DFT results

K2CdSnS4 (space group I-42m), at 1.5 GPa by SevenNet-l3i5 (machine-learned potential) → V/N 25.2 Å3/atom
HgGeF6 (space group R-3) by r²SCAN → V/N 13.4 Å3/atom
scandium titanium nitride Sc3TiN4 (space group Cmmm) by revTPSS → V/N 10.9 Å3/atom
copper scandium aluminum oxide Cu3ScAl2O6 (space group C2/m) by PET-MAD-S 1.6 (machine-learned potential) → V/N 10.8 Å3/atom